We ran PBEsol on Si: silicon with 1 B and 1 Si added, structure 70493e and found that its energy from the start is -0.24 eV.